Simulation summary

compound & space group & case & method & remark & result \\
\hline
Mn$_{3}$Nb$_{2}$Sc & No. 123 & at p = 4 GPa & SCAN & doubtful: the cells may be in different spin or electronic states, so their differences needn't come from the stated change & D(E) averaged from about 0.2 eV below to about 0.2 eV above E$_{F}$ 0.988 states/eV per atom; spin polarisation in the vicinity of the Fermi level -39.96 %; largest atomic spin magnetic moment 3.166 Bohr magnetons \\
AuMoZr$_{2}$ & No. 123 & - & HSE06 & - & D(E) averaged from about 0.2 eV below to about 0.2 eV above E$_{F}$ 0.617 states/eV per atom; mean Fermi velocity ⟨v$_{F}$⟩ 4.662 10⁵ m/s \\
HfCuSn & P63mc & +1% uniaxial strain along [1-100] & r²SCAN & - & D(E) averaged from about 0.2 eV below to about 0.2 eV above E$_{F}$ 0.352 states/eV per atom; strain energy 0.924 meV per atom; σ$_{uniaxial}$ (tensile > 0) 1.590 GPa \\
Zr$_{3}$S$_{5}$Te & No. 156 & - & r²SCAN+rVV10 & - & D(E) averaged from about 0.2 eV below to about 0.2 eV above E$_{F}$ 0.200 states/eV per atom \\